r²SCAN+rVV10 gives α-PbO2-type TiO2 with 1 Sc for Ti and 1 F for O in 16 formula units (lowest arrangement found, stress-free, space group P1) (remark: not checked against measurements; the α-PbO2-type cell's phonons weren't tested) a shortest crystallographic axis length of 4.552 Å, an intermediate unit-cell dimension of 4.911 Å, a largest unit cell length of 5.512 Å, a unit-cell volume per formula unit (V/Z) of 30.80 Å^3 and a largest atomic shift from an ideal position of 0.19 Å.
GGA-PBEsol predicts that the band of the rock of CH3 bonded to N (mixed with the symmetric N-C stretch of CH3 bonded to N; the 5th highest in wavenumber of 5 such; one mode per cell) at the reacting site after the step O-H* + SiMe2(NMe2)2 → O-SiMe(NMe2)2* + CH4 on α-cristobalite SiO2(101) surface with 4.9 single silanol groups per nm² (1.6 nm² per periodic cell) (remark: not checked against measurements; the product may have lower forms) has an infrared intensity per cell for polarization perpendicular to the surface of 53 km/mol.
r²SCAN gives interstitial O next to interstitial O in HfO2 [Pca21] (in its lowest form at each charge) (remark: not checked against measurements) a relaxation volume at charge -2, Fermi level at the top of the valence band of 14.4 Å^3, a ΔV_rel (q = -2, EF = EC) of 10.8 Å^3, a ∂E^f/∂ε_biax, (001) plane, tensile ε > 0, q = -2, EF = VBM of -64 meV/% and a strain coefficient of the formation energy for uniaxial stress along [100], tension positive, charge state q = -2, EF = VBM of 21 meV/%.
LAK on r²SCAN geometries predicts that an O atom (bonded to 2 In and 1 Ga at 1.88 to 2.09 Å) in low-density non-crystalline InGaZnO4 (mass density 5.53 g/cm³) (quenched structure 6, no defects) (remark: such values missed their lab check; a learned potential made the glass) has a nuclear quadrupole coupling constant C_Q of ¹⁷O of 4.72 MHz.